Within HSE06 ΔSCF on r2SCAN+rVV10 geometries, a Mg atom (bonded to 10 C, and to O of the surface) of intact adsorbed MgCp2 on Si3N4(0001) (β phase, OH: 6.0 nm⁻², NH: 6.0 nm⁻²) (adsorbate coverage of 0.67 per nm²) (remark: not checked against measurements; the surface is metastable, as it has a lower form) is found to have a Mg 2p3/2 XPS shift relative to Mg bonded to 10 C in magnesocene vapor of -0.23 eV.